Calculated properties

When an In atom (bonded to 5 O; 3.36 Å from the defect) at interstitial H (charge -1; as a hydroxyl; nearest metals In at 2.6 Å, In at 3.0 Å, In at 3.0 Å, In at 3.3 Å and In at 3.3 Å) in amorphous In-Zn oxide (In:Zn = 5:1) is calculated with LAK on r2SCAN geometries (remark: such values missed their lab check, which had only other elements; a learned potential made the glass; the structure isn't a minimum in HSE06; it may ionize in a larger cell; metals trap two of the electrons, and in HSE06 such forms are almost never as stable as charge +1; includes a lasting rearrangement of the glass; the sign means little, as η is near 1), the ¹¹⁵In quadrupolar coupling constant C_Q is 228 MHz.
When an In atom (bonded to 6 O at 2.07 to 2.33 Å) in amorphous In-Zn oxide (In:Zn = 2:1) (defect-free, quenched sample 6) is calculated with r2SCAN with semicore states (remark: such values missed their lab check, which had only other elements; a learned potential made the glass), the ¹¹⁵In quadrupolar coupling constant C_Q is 202 MHz.
When an In atom (neighbours O at 2.04, 2.10, 2.10, 2.21, 2.30 and 2.32 Å; nearest metal Ga at 2.85 Å; 3.93 Å from the defect) at an O vacancy (charge +2; the missing O was bonded to 1 In and 2 Ga; nearest metals Ga at 1.7 Å, Ga at 1.8 Å, In at 2.1 Å, Ga at 2.9 Å and Ga at 3.2 Å) in amorphous indium-gallium oxide (1:1 In:Ga) is calculated with HSE06 on r2SCAN geometries (remark: such values missed their lab check, which had only other elements; a learned potential made the glass; includes a lasting rearrangement of the glass), the ¹¹⁵In quadrupolar coupling constant C_Q is 252 MHz and the ηQ is 0.55.
When an In atom (bonded to 6 O; 3.19 Å from the defect) at an O vacancy with one H 3.9 Å away (charge +1; as H on metal; the missing O was bonded to 1 In and 3 Zn; the metals nearest to the vacant site are Zn at 2.0 Å, Zn at 2.1 Å, Zn at 2.4 Å, In at 2.5 Å and In at 3.0 Å) in amorphous In-Ga-Zn oxide (In:Ga:Zn = 3:1:1) is calculated with HSE06 on r2SCAN geometries (remark: such values missed their lab check, which had only other elements; a learned potential made the glass), the ¹¹⁵In quadrupolar coupling constant C_Q is -351 MHz.